According to r2SCAN, HfCuSn (P6₃mc) has a spin polarisation of the current, negative for the minority spin of 0.00 %, a lowest plasma frequency of any direction of 2.30 eV, a highest plasma frequency of any direction of 4.81 eV, a resistivity times mean free path of 23.1 10⁻¹⁶ Ω m², a resistivity times mean free path, along the best axis of 12.0 10⁻¹⁶ Ω m² and a resistivity times mean free path, along the worst axis of 43.1 10⁻¹⁶ Ω m². At the r²SCAN+D4 level, the (011) surface of (BF₃)(CF₄)₂(SeF₄) (P1) shows a surface energy of 0.08 J/m². According to HSE06, LaZnGa2AlP4O (P63mc) has a volume of 19.9 Å³ per atom. According to HSE06 with spin-orbit coupling, LaBi₂Te₄I (P6₃mc) has a band gap with spin-orbit coupling in HSE06 of 0.20 eV, a spin splitting at the valence edge in HSE06 of 173 meV, a linear coefficient of the valence edge's spin splitting in HSE06 of 2.10 eV Å, a share of Rashba's pattern in the valence edge's spins in HSE06 of 100 %, a share of the valence edge's spins on one axis in HSE06 of 50 % and an overall share of the valence edge's spins on one axis in HSE06 of 50 %. According to r2SCAN, Hf₂CoCuSn₂ (I4̄2d) has a volume of 19.0 Å³ per atom. At the r2SCAN level, KTlRe₂O₈(100) surface (I4̄) shows a surface energy of 0.26 J/m². According to HSE06, GeSe (germanium(II) selenide) (P6₃mc) has an energy of formation of -0.17 eV per atom. Experiment gives GeSe (Pnma) a formation enthalpy of -50.3 kJ/mol (298.15 K, fluorine combustion calorimetry). According to r²SCAN, for the best-conducting or the mean polarisation, Y3SnSe2 (P-3m1) (remark: above a zero of ε1 at 1.48 eV that is too damped to count) has an energy of the lowest plasmon for the best-conducting or the mean polarisation of 15.31 eV.